A defect pair of a F-for-N substitution and a Sc-for-Ga substitution in wurtzite gallium mononitride in P63mc (net magnetization 1 μB (q = +1), 0 μB (q = 0)) was studied in HISS (remark: one charge is never the lowest (negative U); it has rearranged away from the named sites; such barriers missed their lab check, and real ones can be far lower), where its classical activation energy for electron capture at charge +1, from the CC diagram equals 0.00 eV, its Marcus-theory energy barrier to electron capture, initial charge +1 equals 0.00 eV, its classical h⁺ capture barrier (CCD curve crossing, q_initial = 0) equals 0.83 eV and its nonradiative hole capture barrier in the Marcus approximation, charge state 0 before capture equals 0.75 eV.
Within DD-PBE0 on HSE06 geometries, interstitial Rh in β-Si3N4 in P63/m (charge +1, spin 1, about S6 symmetry) is found to have a total spin population on the N atoms of 0.36 electrons, a total spin population on the Rh atoms of 1.64 electrons and a total spin population on the Si atoms of 0.00 electrons.
The O atom (of those within 4 Å) whose 1s level changes most at an O vacancy (charge 0) in amorphous Ga-Zn oxide (Ga:Zn = 1:1) was studied in r2SCAN with a full core hole (remark: such values missed their lab check; a learned potential made the glass; some sites include a lasting rearrangement of the glass), where its O K-edge XAS onset energy averaged over 32 sites (at a cross section of 0.25 Mb, broadened by 1 eV, aligned to the experimental ZnO peak) equals 532.26 eV, its 32-site minimum of the O K-shell photoabsorption threshold Eth (0.25 Mb crossing, 1 eV smearing, calibrated to the experimental ZnO peak position) equals 531.30 eV, its highest site-resolved O K-edge NEXAFS onset (32 sites, threshold of 0.25 Mb, spectra broadened by 1 eV and calibrated to the experimental peak of ZnO) equals 532.96 eV, its O K-edge onset std. dev. (1σ, 32 sites) equals 0.39 eV, its site-averaged oxygen K-edge X-ray absorption onset for the 10 atoms bound to 2 gallium and 1 zinc (taken at 0.25 Mb after 1 eV broadening and calibration to the experimental peak of ZnO) equals 532.28 eV and its site-averaged oxygen K-edge X-ray absorption onset for the 6 atoms bound to 2 gallium and 2 zinc (taken at 0.25 Mb after 1 eV broadening and calibration to the experimental peak of ZnO) equals 532.50 eV.
Within HSE06, a defect pair of a Ti-for-Zr substitution and an O-site vacancy in m-zirconium oxide (charge 0, spin 1, on the O site with 3 Zr at a mean 2.09 Å, about C1 symmetry, nucleus: O with 4 Zr at 2.10 to 2.28 Å, 4.92 Å from the atom with the most spin) is found to have an isotropic ¹⁷O hyperfine constant A_iso of -2.91 MHz, an anisotropic ¹⁷O hyperfine coupling constant b (A∥ = a + 2b) of -0.58 MHz, a net spin within the atom's Voronoi cell of 0.008 electrons, a s-orbital spin population in the atom's PAW sphere of 0.001 electrons and a l = 1 component of the spin population in the atom's PAW sphere of 0.004 electrons.
Within r2SCAN, phosphorus on the carbon sublattice at the C core of a basal 30° Shockley partial in hexagonal carborundum (SiC) in P63mc (4H polytype, Burgers vector 1/3⟨1-100⟩, line along ⟨11-20⟩, glide plane (0001), core structure: glide set, with its core atoms paired along the line, one defect per 12.3 Å of line) is found to have a nearest-neighbour distance of P in the bulk, charge state +1 of 2.15 Å and a Lowdin charge of P, bulk defect in charge state +1 of -0.11 e.
SiHMe3 adsorbed on hydroxylated monoclinic HfO2(001), with 7.6 bridging OH per nm² (not dissociated, surface concentration 0.95E14 cm-2) was studied in r2SCAN+rVV10, where its E_def(surface) equals 0.10 eV, its adsorbate contribution to the deformation energy equals 0.04 eV, its interaction term of the adsorption energy, with adsorbate and surface in their deformed geometries equals -0.84 eV and its Ec^nl contribution to E_ads equals -0.36 eV.
Within r2SCAN+rVV10//rev-vdW-DF2, the reaction Al(N(CH3)2)2(iPr-amd)* → Al(N(CH3)2)2* + iPr-amd* on Al-terminated Ni2Al3(10-11) (iPr-amd: N,N'-diisopropylacetamidinate) (remark: the same calculation in rev-vdW-DF2 missed its lab check) is found to have an Ea from the adsorbed reactant of 1.49 eV and a transition-state energy relative to the gas-phase reactant of -1.25 eV.
gaseous SiCl2(NMe3) (name: dichloro(trimethylamine)silicon) was studied in binary-encounter-Bethe (BEB) theory on G0W0 levels//ωB97X-D3(BJ) (remark: not checked against measurements), where its kiz (Maxwellian, Te = 2 eV) equals 8.2e-16 m³/s, its kiz (Maxwellian, Te = 3 eV) equals 5.7e-15 m³/s, its kiz (Maxwellian, Te = 5 eV) equals 3.4e-14 m³/s and its kiz (Maxwellian, Te = 10 eV) equals 1.6e-13 m³/s.
An O atom (in C6H15O3Ti; bonded to C and Ti, and to Ga of the surface) of the adsorbed product of the step O-Ti(OiPr)3* + H2O → O-Ti(OH)(OiPr)2* + iPrOH (earlier: Ti(OiPr)4 binds at O-H and loses OiPr as iPrOH) on amorphous InGaZnO4 with 6.9 OH per nm² (coverage 0.86 per nm²) was studied in HSE06 ΔSCF on r2SCAN+rVV10 geometries (remark: not checked against measurements; one small patch, and a learned potential made the glass; the surface is metastable, as it has a lower form; the product may have lower forms), where its O 1s binding energy shift referenced to the O bonded to C and Ti in gas-phase TTIP equals 0.24 eV.
Within HSE06, a substitutional Si on the site of a threefold Al with three N neighbours, near an interface of Si3N4 on polar Al0.25Ga0.75N (0.7 Å into Al0.25Ga0.75N from its metal-face (0001) plane, which forms interface 1 with Si3N4) (remark: one site in one model) is found to have a net spin magnetic moment in charge state -1 of 1 Bohr magnetons, a shortest bond length of the Si atom, to N, charge state -1 of 1.876 Å, an IAO partial charge on Si (charge state -1) of 0.65 e and a largest Hirshfeld atomic magnetic moment, on Ga, in charge state -1 of 0.36 Bohr magnetons.
Within r2SCAN with HSE06 band edges, an interstitial Au atom in cubic boron monoarsenide (under the most favourable growth conditions for the dopant, Δμ_Au = -0.12 eV relative to the elemental phase) (remark: a lower state may be missing; not checked against measurements) is found to have a formation energy in the +1 charge state with the Fermi level at the valence band maximum of 6.65 eV, a formation energy in the 0 charge state with the Fermi level at the valence band maximum of 7.97 eV and a formation energy with the Fermi level at midgap of 7.56 eV.
Within r2SCAN on r2SCAN+rVV10 geometries, the reaction Si-H + HBr → Si-Br + H2 of one molecule with one Si-H bond in a-Si:H with 10 at.% H (H12Si108 model) (arithmetic mean across 3 typical bonds) (remark: the same calculation in r2SCAN+rVV10 missed its lab check on reaction energies; a learned potential made the glass; some cells of the glass have a lower form) is found to have a final-state energy relative to the free reactant molecule and pristine glass (by-product in the gas phase, negative if exoergic) of 0.02 eV.